First-principles data

## ordered LiFeP₀.₅As₀.₅ in P4mm, no. 99
GGA-PBEsol results
remark: doubtful: the average over energy may be far from the value at the Fermi level itself, and can even change the other way
average DOS within approximately ±0.4 eV of the Fermi level: 0.549 states/eV per atom

## ordered Ta₀.₅Nb₁.₅O₅ in Pm, no. 6
GGA-PBE results
atomic volume: 17.9 Å3/atom

## Zr3SiGe2N8 in C2
PET-OMat-S+D3(BJ) (machine-learned potential) results
atomic volume: 12.4 Å3/atom

## BeGeAs₂ in P3m1, no. 156, (112̄0) surface, 5.7 Å film
GGA-PBE results
E_vac − EF: 5.28 eV